When O_i near the a-SiO2/a-InGaZnO4 interface (1.8 Å into the amorphous SiO2 from interface 1, bonded to 2 Si at charge +2, bonded to 2 Si at charge -2) is calculated with r²SCAN (remark: one site in one model; includes a wider rearrangement of the stack; the defect moves or rebonds away from this site; not converged with the cell's size; an unsure charge correction; its depth differs with its charge; the same calculation in HSE06 missed its lab check), the (+2/0) charge transition level above the a-InGaZnO4 VBM is 0.23 eV.
We ran HISS on interstitial O near the interface of amorphous HfO2 on amorphous InGaZnO4 (0.8 Å into the amorphous InGaZnO4 from interface 2, bonded to 1 Hf + 1 In + 1 O at charge +1, bonded to 1 Ga + 2 Hf at charge -2) (remark: one site in one model; a metastable level in HSE06; includes a wider rearrangement of the stack; the defect moves or rebonds away from this site; not converged with the cell's size; its depth differs with its charge; the same calculation in HSE06 missed its lab check) and found that its (-1/-2) charge transition level above the a-InGaZnO4 VBM is 2.28 eV.
We ran HSE06 on substitutional N on an O site near the amorphous Al2O3/amorphous InGaZnO4 interface (6.5 Å into the amorphous InGaZnO4 from interface 1) (remark: one site in one model; one charge is only metastable; the glass itself may hold the carrier; includes a wider rearrangement of the stack; an unsure charge correction; its depth differs with its charge; this method missed its lab check) and found that its (+5/+4) charge transition level above the a-InGaZnO4 VBM is 3.51 eV.